Calculated properties

Within HSE, the (Cr_{i} + Al_{Si}) complex in diamond cubic elemental silicon (Fd-3m) (charge +1, spin 2, about Cs symmetry, nucleus: Si with 4 Si at 2.33 to 2.36 Å, 4.88 Å from the atom with the most spin) (remark: the isotropic part lacks core polarization) is found to have a ²⁹Si Fermi contact term of -6.12 MHz and a ²⁹Si anisotropic hyperfine parameter b (with A∥ = a + 2b) of -0.63 MHz.